DFT results

r2SCAN gives FeScW (Imma) a net moment of 0.3 μB/atom.
r2SCAN predicts that Au3GaSe2Te2 (Fmm2) (1 + 1 superlattice) has a volume of 27 Å³/atom.